Computed values

crystal	space group	case	theory	enthalpy of dissolution per Cu atom [eV]	enthalpy of solution of Cu at saturation [eV]	ΔV per Cu atom [Å3]	change in heat of solution ΔH_sol on going from the elemental reference to saturation [eV]
orthorhombic WReOs₂	Cmcm, orthorhombic	Cu at infinite dilution	r²SCAN	0.54	0.54	-1.8	0.00